First-principles data

Ziman's formula (on r2SCAN's electron-phonon coupling, with PBEsol's spin-orbit correction) predicts that Th₂CH₂ in P-3m1 (spin-orbit: if heavy) has a temperature coefficient of the phonon-limited resistivity at 300 K (r2SCAN, with any spin-orbit correction) of 0.427 % per K.
Ziman's formula (on r2SCAN's electron-phonon coupling, with PBEsol's spin-orbit correction) gives Br₂CHf₂ in P-3m1 (spin-orbit: if heavy) a temperature coefficient of the phonon-limited resistivity at 300 K (r2SCAN, with any spin-orbit correction) of 0.399 % per K.
Ziman's formula (on r2SCAN's electron-phonon coupling, with PBEsol's spin-orbit correction) gives La3Bi2Te3 in I4/mmm a temperature coefficient of the phonon-limited resistivity at 300 K (r2SCAN, with any spin-orbit correction) of 0.342 % per K.
Ziman's formula (on r2SCAN's electron-phonon coupling, with PBEsol's spin-orbit correction) gives BiC₂Zr₃ in P6₃/mmc (spin-orbit: if heavy) a temperature coefficient of the phonon-limited resistivity at 300 K (r2SCAN, with any spin-orbit correction) of 0.376 % per K.